Calculated properties

MACE-MPA-0+D3(BJ) (machine-learned potential) predicts that C₂H₂O₄ (space group P2₁/c, monoclinic) (at 3 GPa) (remark: doubtful: it relaxed to a cell whose proportions differ from the given one's by over 8%; without LO-TO splitting) has an ω_max(Γ) of 2389 cm-1.
PET-OMat-S (machine-learned potential) gives Ni₂GeO₄ (space group Fd3̄m, cubic) (at 8 GPa) (remark: without LO-TO splitting) an ω_max(Γ) of 749 cm-1.
PET-OMAD-S (machine-learned potential) gives Zr₂Ta₂SiGe (space group Imma, orthorhombic) (remark: without LO-TO splitting) an ω_max(Γ) of 341 cm-1.
rVV10 gives Zr₂SSe₂Te (space group P3m1, trigonal) (remark: without LO-TO splitting) an ω_max(Γ) of 287 cm-1.
PET-OMAD-S (machine-learned potential) gives InGa₄N₅ (space group Imm2, orthorhombic) (remark: without LO-TO splitting) an ω_max(Γ) of 663 cm-1.
vdW-DF3-opt2 gives RbAuH₂I₄ (space group I222, orthorhombic) (remark: without LO-TO splitting) an ω_max(Γ) of 699 cm-1.
HSE predicts that NaBiSn₂O₆ (space group R3, rhombohedral) (remark: without LO-TO splitting) has an ω_max(Γ) of 752 cm-1.
r²SCAN+D3(BJ) gives Al₄Se₃S₃ (space group Cm, monoclinic) (-1% [001] uniaxial strain) (remark: without LO-TO splitting) an ω_max(Γ) of 514 cm-1.